{"formula": "film of PtCoO2(0001) on SiGe(110), fit 2", "xc": "r2SCAN+rVV10 with HSE06 band edges", "remark": "this method failed a lab check: a barrier's change between two metals on one substrate", "electron barrier [eV]": 0.489, "hole barrier [eV]": 0.519}
{"formula": "film of silver(111) on indium fluoride (0001)", "xc": "r2SCAN+rVV10 with HSE06 band edges", "remark": "this method failed a lab check: a barrier's change between two metals on one substrate", "electron barrier [eV]": 1.42, "hole barrier [eV]": 5.02}
{"formula": "film of NbPd3(001) on praseodymium oxysulfide (01-11)", "xc": "r2SCAN+rVV10 with HSE06 band edges", "remark": "this method failed a lab check: a barrier's change between two metals on one substrate; 4f levels left out", "electron barrier [eV]": 0.991, "hole barrier [eV]": 2.88}
{"formula": "Au(111) on TiO2(101) (anatase structure)", "xc": "r2SCAN+rVV10 with HSE06 band edges", "electron barrier [eV]": 0.369, "lab value": "Au on TiO2: Schottky barrier for electrons 1.1 eV (approximate)"}